Simulation summary

Crystal & Space group & Functional & Calculated energy band gap [eV] \\
\hline
monoclinic AsN$_9$ & P2$_1$/c & DD-r²SCANH with spin-orbit coupling & 6.05 \\